We ran SevenNet-0 (machine-learned potential) on CoPd5 (space group #189) and found that its G_Hill is 40.39 GPa, its aggregate Young's modulus Y (VRH) is 112.3 GPa, its elastic constant C11 is 231.6 GPa, its elastic constant C12 is 158.1 GPa, its elastic constant C13 is 127.2 GPa and its elastic constant C33 is 255.8 GPa.
When Ga4PAs2Sb (space group P-42m) is calculated with DFT (LDA), the G_Hill is 42.43 GPa, the aggregate Young's modulus Y (VRH) is 106.8 GPa, the elastic constant C11 is 114.1 GPa, the elastic constant C12 is 53.63 GPa and the elastic constant C13 is 53.76 GPa.